First-principles data

- BiInTe3 (space group P21/m), electrons in the conduction band: HSE06 + spin-orbit coupling highest power factor over relaxation time (300 K) 4.3 ×10¹⁰ W/(m K² s), highest power factor over relaxation time (600 K) 9.0 ×10¹⁰ W/(m K² s), highest power factor over relaxation time (900 K) 12 ×10¹⁰ W/(m K² s)
- BiAsSe3 (space group R3m), electrons in the conduction band: HSE06 + spin-orbit coupling highest power factor over relaxation time (300 K) 3.3 ×10¹⁰ W/(m K² s), highest power factor over relaxation time (600 K) 12 ×10¹⁰ W/(m K² s), highest power factor over relaxation time (900 K) 31 ×10¹⁰ W/(m K² s)
- SrGaSbO5 (space group C2/c), holes: r2SCAN + spin-orbit coupling highest power factor over relaxation time (300 K) 14 ×10¹⁰ W/(m K² s), highest power factor over relaxation time (600 K) 19 ×10¹⁰ W/(m K² s), highest power factor over relaxation time (900 K) 21 ×10¹⁰ W/(m K² s)
- Zn2Sn2SbAs3 (space group C2), electrons in the conduction band: HSE06 + spin-orbit coupling highest power factor over relaxation time (300 K) 3.9 ×10¹⁰ W/(m K² s), highest power factor over relaxation time (600 K) 15 ×10¹⁰ W/(m K² s), highest power factor over relaxation time (900 K) 34 ×10¹⁰ W/(m K² s)
- Ba2Sr2As2O (space group I4/mmm), valence-band holes: HSE06 + spin-orbit coupling highest power factor over relaxation time (300 K) 3.3 ×10¹⁰ W/(m K² s), highest power factor over relaxation time (600 K) 11 ×10¹⁰ W/(m K² s), highest power factor over relaxation time (900 K) 25 ×10¹⁰ W/(m K² s)
- CdGeN2 (cadmium germanium nitride) (space group I-42d), electrons in the conduction band: r2SCAN + spin-orbit coupling highest power factor over relaxation time (300 K) 1.5 ×10¹⁰ W/(m K² s), highest power factor over relaxation time (600 K) 4.1 ×10¹⁰ W/(m K² s), highest power factor over relaxation time (900 K) 7.5 ×10¹⁰ W/(m K² s)
- Au3NbTe4 (space group P-43m), holes: HSE06 + spin-orbit coupling highest power factor over relaxation time (300 K) 7.4 ×10¹⁰ W/(m K² s), highest power factor over relaxation time (600 K) 24 ×10¹⁰ W/(m K² s), highest power factor over relaxation time (900 K) 42 ×10¹⁰ W/(m K² s)
- MgHfPd2Bi2 (space group I-42d), holes: HSE06 + spin-orbit coupling highest power factor over relaxation time (with a coefficient of at least 100 microvolt per K, 300 K) 3.3 ×10¹⁰ W/(m K² s), highest power factor over relaxation time (with a coefficient of at least 100 microvolt per K, 600 K) 11 ×10¹⁰ W/(m K² s), highest power factor over relaxation time (with a coefficient of at least 100 microvolt per K, 900 K) 21 ×10¹⁰ W/(m K² s)
- Hf2Ni2AlSb (space group I-42d), electrons: HSE06 + spin-orbit coupling highest power factor over relaxation time (300 K) 12 ×10¹⁰ W/(m K² s), highest power factor over relaxation time (600 K) 32 ×10¹⁰ W/(m K² s), highest power factor over relaxation time (900 K) 55 ×10¹⁰ W/(m K² s)
- Bi6Ti3TeO18 (space group P1), valence-band holes: r2SCAN + spin-orbit coupling (remark: The holes are so heavy that they may hop rather than move in bands, which the calculation assumes) highest power factor over relaxation time (300 K) 10 ×10¹⁰ W/(m K² s), highest power factor over relaxation time (600 K) 12 ×10¹⁰ W/(m K² s), highest power factor over relaxation time (900 K) 13 ×10¹⁰ W/(m K² s)
- Zr3Ni4Bi2Sb2 (space group I-42m), electrons: HSE06 + spin-orbit coupling highest power factor over relaxation time (with a coefficient of at least 100 microvolt per K, 300 K) 9.3 ×10¹⁰ W/(m K² s)
- AlGeO3 (space group P-31m), electrons in the conduction band: HSE06 + spin-orbit coupling highest power factor over relaxation time (300 K) 2.7 ×10¹⁰ W/(m K² s), highest power factor over relaxation time (600 K) 7.2 ×10¹⁰ W/(m K² s), highest power factor over relaxation time (900 K) 13 ×10¹⁰ W/(m K² s)